Simulation summary

Calculations on OOH adsorbed on Ir(111) precovered with 1.9 (EtCp) per nm² (1.61 nm² cell) with rev-vdW-DF2 (remark: an adsorbed state may be short-lived) yield a shortest O–Ir bond length between adsorbate and surface of 1.98 Å, an O–O bond length in the adsorbate of 1.47 Å and an oxygen–hydrogen bond length in the adsorbate of 1.00 Å.